Computed values

crystal  space group  case  theory  remark  result
GaIn₂N₃  #156  -  rSCAN  -  theoretical gap between filled and empty levels 0.233 eV
BiSbTe₂  #156  neutral Te-on-Bi antisite defect (TeBi) (site 1 of 3), simulation box of 36 atoms  PBE+D3(BJ)  -  theoretical gap between filled and empty levels 0.000 eV
beta-Sn3N4  P63/m  -  PBE+D3(BJ)  -  theoretical gap between filled and empty levels 0.000 eV
chalcopyrite CuInSe2  I-42d  Al substituting for In, 1 in 8  DFT (PBE)  -  theoretical gap between filled and empty levels 0.000 eV
CdS₆Sn₅  #6  In-on-Sn substitution (InSn) (site 3 of 5), sublattice concentration 1/10  DFT-LDA  -  theoretical gap between filled and empty levels 0.000 eV
AsGa₂In₂P₃  #25  neutral In-on-As antisite defect (InAs), simulation box of 32 atoms  DFT (PBE)  -  theoretical gap between filled and empty levels 0.073 eV
As₂Sb₂Se₃Te₃  #8  P-on-Se substitution (PSe) (site 1 of 3), sublattice concentration 1/9  PBE+D3(BJ)  -  theoretical gap between filled and empty levels 0.000 eV
wurtzite InN  P63mc  -  LDA (VWN)  -  theoretical gap between filled and empty levels 0.000 eV
CuPt-ordered InGaAs2  R3m  under -1% of biaxial strain in the (0001) plane ({111} on the underlying cubic axes)  PBE+D3  -  theoretical gap between filled and empty levels 0.000 eV
2H-WSe2  P63/mmc  Fe substituting for W, under +4.5% of biaxial strain in the (0001) plane, 25% Fe  rev-vdW-DF2  doubtful: the moment doesn't fit the electron count, so bands are partly filled on this k-mesh  theoretical gap between filled and empty levels 0.000 eV
GaAlAsSb  P3m1  Sn substituting for Ga, 1 in 9  DFT (PBE)  -  theoretical gap between filled and empty levels 0.000 eV
wolframite-type MnMoO4  P2/c  -  PBEsol+U  -  theoretical gap between filled and empty levels 0.879 eV
2H-germanium  -  Si on a lattice site (SiGe), sublattice concentration 1/36  DFT (PBEsol)  -  theoretical gap between filled and empty levels 0.000 eV
GeSi  #38  neutral Si-on-Ge antisite defect (SiGe) (next to 1 Ge and 3 Si), biaxial ε_∥ = -1.2% in (100) ({110} in cubic indices), 32 atoms/cell  GFN1-xTB (tight binding)  -  theoretical gap between filled and empty levels 0.000 eV
KMgP  #129  neutral K monovacancy (VK), simulation box of 24 atoms  DFT-LDA  -  theoretical gap between filled and empty levels 0.000 eV
SrSi2  P4132  Pb substituting for Si, 1 in 16  rev-vdW-DF2  -  theoretical gap between filled and empty levels 0.000 eV
Si₇Sn  #6  neutral Si monovacancy (VSi) (site 6 of 14), simulation box of 32 atoms  WC  -  theoretical gap between filled and empty levels 0.000 eV
Ba₂MoO₈RuSr₂  #38  neutral Ba monovacancy (VBa) (site 1 of 2), simulation box of 28 atoms  HSE03  -  theoretical gap between filled and empty levels 0.643 eV; net spin moment of the cell 2 μB; largest spin moment on one atom 0.627 μB
SnSi2Ge3  I-4m2  -  DFT-LDA  -  theoretical gap between filled and empty levels 0.140 eV
GeSi7  Pm  Ga substituting for Ge, 1 in 4  GFN1-xTB (tight binding)  -  theoretical gap between filled and empty levels 0.000 eV
CuPt-ordered GaInSb₂  #160  neutral Sb monovacancy (VSb) (next to 1 Ga and 3 In), simulation box of 28 atoms  DFT (PBEsol)  -  theoretical gap between filled and empty levels 0.000 eV
Pb2SSe  R-3m  -  DFT (PBEsol)  -  theoretical gap between filled and empty levels 0.174 eV
AlN₈Sc₇  #65  Mg-on-Sc substitution (MgSc) (site 3 of 3), sublattice concentration 1/14  DFT-LDA  -  theoretical gap between filled and empty levels 0.000 eV
AlIn₃S₆  #146  Pb-on-Al substitution (PbAl), sublattice concentration 1/4  PBE0  -  theoretical gap between filled and empty levels 0.722 eV; net spin moment of the cell 1 μB; largest spin moment on one atom 0.153 μB